Calculated properties

perovskite BaTiO3 with 4 Ti replaced by Zr in a supercell of 8 formula units, one quasi-random cell, stress-free, space group Cc; r2SCAN+rVV10 (remark: not checked against measurements); effective coordination number of Ti: 4.9; largest displacement of Ti from its ideal site: 0.18 Å; mean bond length of Zr: 2.086 Å; shortest bond of Zr: 2.041 Å; effective coordination number of Zr: 5.9; largest displacement of Zr from its ideal site: 0.05 Å
180° domain wall of (100) orientation in HfO2 in its polar orthorhombic Pca2_1 structure, with the tetragonal pattern reversed and the polar layers in register, strained across the polar axis by 0% along a and +1.5% along b; PBEsol (remark: not checked against measurements); wall energy: 291.5 mJ/m²; barrier for the whole wall to move one step (with oxygen crossing the cation plane): 24.0 mJ/m²; change in polarization across the wall (with oxygen crossing the cation plane): 136.3 μC/cm²
the gas-phase dissociative ionization e⁻ + BeF2 → BeF⁺ + F + 2 e⁻; r2SCAN-D4//ωB97X-D3(BJ) (remark: not checked against measurements); thermochemical threshold energy at 0 K: 16.13 eV
a free-standing (-201) film of 6 cation layers cut from β (C2/m) Ga2O3, indexed on a 12.2 × 3.0 × 5.8 Å cell, 2×1 cell, with 1 NH3 taken up on each face per 45 Å² cell; one-shot HSE06 on r2SCAN+rVV10 orbitals and geometries (remark: not checked against measurements; sensitive to the arrangement of H; the k-mesh can miss a band edge); ionisation energy (face with the higher vacuum level): 6.15 eV; ionisation energy (face with the lower vacuum level): 6.11 eV; electron affinity (face with the higher vacuum level): 1.97 eV; electron affinity (face with the lower vacuum level): 1.92 eV; computed band gap (counting any surface states): 4.19 eV
single Mn atom on free-standing monolayer 1H-MoSe2 with a V_MoSe6 vacancy complex (one Mo and its six Se neighbours missing), at its most stable site; r2SCAN+rVV10 (remark: a lower state that displaces an atom of the sheet isn't counted); distance from the sheet's mid-plane: 0.00 Å; Bader charge of Mn: 0.53 e; Hirshfeld moment of Mn: 4.51 μB; net spin moment: 1 μB; shortest Mn-Mo distance: 3.06 Å
amorphous indium gallium zinc oxide (In:Ga:Zn = 1:2:1 in atomic ratio) with interstitial hydrogen, charge state 0, H bonded to Zn (1.70 Å), closest O 2.33 Å away from H; r2SCAN (remark: a learned potential made the glass); Bader charge of H: -0.08 e
the gas-phase reaction SiF3(NHEt) → SiF3 + NHEt; ωB97M-V//PBE0-D3(BJ) (remark: not checked against measurements); bond dissociation enthalpy at 298 K: 473.6 kJ/mol; Gibbs energy of reaction at 298 K and 1 bar: 423 kJ/mol; Gibbs energy of reaction at 500 K and 1 bar: 386 kJ/mol; Gibbs energy of reaction at 700 K and 1 bar: 350 kJ/mol
*AlH(CH3)2 + *CuCl → *AlH(CH3)2Cl + *Cu on Al-terminated θ-phase CuAl2(001); RPBE//rev-vdW-DF2 (remark: no saddle, as the path falls straight to the products); energy of the proposed path's top above the separately adsorbed reactants: 0.55 eV